rev-vdW-DF2 predicts that silicon (Si) on one Ti site 0.8 Å below the Si/Ti-terminated TiSi(210) surface (axis convention b < c < a) has a height of Si above the clean surface's top atoms of -0.87 Å, a displacement of Si from the lattice site of 0.50 Å, a distance from Si to the nearest Si of 2.44 Å, a distance from Si to the nearest Ti of 2.76 Å, a Bader charge of Si of -0.18 e and a largest displacement of a host atom of 0.22 Å.